Computed values

Zn3CdSe3Te (R3m) by TASK → hole conductivity effective mass (directional harmonic mean) 0.353 mₑ
potassium silver vanadium oxide KAg2VO4 (I-42m) by optB88-vdW → conduction-band effective mass 0.96 mₑ